Computed values

Calculations on vanadium on the Si site paired with Cl on the C site in 4H-SiC (4H polytype, charge +3, spin 1/2, on the quasi-cubic site of C and the quasi-cubic site of Si, about Cs symmetry, nucleus: V with 4 C at 1.88 to 2.22 Å, 1 Cl at 2.47 Å and 3 Si at 2.57 to 2.62 Å, part of the defect and with the most spin) with DD-PBE0 on HSE06 geometries yield a net spin within the atom's Voronoi cell of 0.924 electrons.